Computed values

Sr4Ru4O11 (space group Pm) by DFT-r2SCAN => ρλ product along the least favorable axis 38.6 ×10⁻¹⁶ Ω m², transport spin polarization -75 %
Ca2MnGe2 (space group C2/m) by DFT-r2SCAN => zz component of the Mn electric-field-gradient tensor in its principal axis system -1.25 ×10²¹ V/m², EFG asymmetry (Mn) 0.59, unsigned quadrupole coupling constant (QCC) of Mn 9.96 MHz, Mn NQR frequency ν_NQR (highest line) 2.82 MHz
Ca4Mg3Zn2 (space group C2/m) by DFT-r2SCAN => volume-normalised absorption cross-section of a small spherical particle in water over 400–700 nm 32 μm²/μm³, volume-normalised absorption cross-section of a small spherical particle in water over 700–1350 nm 3.6 μm²/μm³
EuHfAs2 (space group R-3m) by DFT-r2SCAN => atomic volume 23.4 Å3/atom
Y2NiZn7 (space group P-4m2) by DFT-r2SCAN => hyperbolic spectral bandwidth Δ(ħω) 0.00 eV, mean ε2 over 800–2500 nm (interband only, no Drude term) 37
Mn2P2S7 (space group C2) by DFT-r2SCAN => max. atomic-sphere spin moment ms 4.17 μ_B, energy of the lowest competing magnetic order relative to the lowest altermagnetic order -7.8 meV per magnetic atom
Ru2TaSn (space group I4/mmm) by DFT-r2SCAN => average Bader volume per Ru atom 17.6 Å^3, average Bader volume per Ta atom 13.4 Å^3, average Bader volume per Sn atom 15.7 Å^3
ordered Sr0.8Ca0.2Te (space group I4/mmm) by r²SCAN+rVV10 => average Bader volume per Sr atom 20.4 Å^3, average Bader volume per Ca atom 15.8 Å^3, average Bader volume per Te atom 52.7 Å^3
Fe2Ni8Ir (space group C2/m) by DFT-r2SCAN => modulus of rigidity (G) 100 GPa, Young's modulus 261 GPa, negative ratio of transverse to axial strain 0.30, ρ 10.4 g/cc, B 221 GPa, universal anisotropy index A^U 1.1
Li2AgPbF8 (space group Cmmm) by DFT-r2SCAN => magnetic moment per atom 0.00 Bohr magnetons per atom
C20H20CuN10O8 (space group P-1) by r²SCAN+rVV10 => E_above_hull 353 meV per atom, E_coh per atom 4.83 eV atom⁻¹, ρ 1.73 g/cc
Cu4TiSe4 (space group I-42m) by DFT-r2SCAN => B0 69 GPa
Ba2Al2O5 (space group Imma) by r²SCAN+SOC => hole-band spin splitting 0.00 meV, k-linear spin-splitting coefficient of the valence band 0.00 eV Å, energy separation of the spin-split conduction bands 0.00 meV, spin-splitting coefficient α for conduction electrons 0.00 eV Å
Ru (space group Fmm2) by DFT-r2SCAN => theoretical band gap Eg 0.00 eV [measured: Ru (hexagonal, P63/mmc): band gap = 0 eV (a metal, no gap)]
C5H8ClN3 (space group C2/m) by r²SCAN+rVV10 shifted to the HSE06 gap => threshold energy for direct absorption of 1 per micrometer 3.84 eV, theoretical blueshift of the absorption onset from the bandgap 0.12 eV, threshold energy for direct absorption of 10 per micrometer 3.87 eV, absorption coefficient at 589 nm from direct transitions 0.00 per μm, ideal solar cell efficiency for a 0.5 μm thick absorber with direct absorption only 0.2 %
wurtzite GaN by r²SCAN shifted to the HSE06 gap => refractive index for 589 nm light polarised normal to the c axis 2.28, refractive index for 589 nm light polarised parallel to the c-axis 2.31 [measured: refractive index = 2.3 (wurtzite, in the basal plane, 298 K, average between LO phonon and gap (n infinity)), refractive index = 2.4 (wurtzite, along c, 298 K, average between LO phonon and gap (n infinity))]